Simulation summary

We ran SCAN+rVV10 on a neutral O vacancy (next to 3 Si) in ZrSi3O8 (space group Cmmm) (24-atom cell) (remark: doubtful) and found that its theoretical widest band gap in the vicinity of the Fermi level is 1.507 eV.

When neutral C_i in Au8In (space group #12) (27-atom supercell, In-rich conditions) is calculated with r2SCAN (remark: doubtful), the formation enthalpy is 4.33 eV.